Calculated properties

* Mg diffusion along the [11̄00] symmetric tilt boundary with a (112̄1) boundary plane in hcp Ru: r2SCAN meta-GGA (remark: this method missed its lab check) ΔE_seg (reference: most stable solute site in bulk Ru, negative = segregation favored) -0.61 eV
* F diffusion along the coincidence interface of Ru(0001) with Ti-terminated TiN(111), matched at 16:13 surface cells, rotated by 13.9°, TiN strained by 0.3% and 0.3%: RPBE (remark: the same calculation in r2SCAN missed its lab check; an idealized interface) ΔE_seg (reference: most stable solute site in bulk Ru, negative = segregation favored) -3.23 eV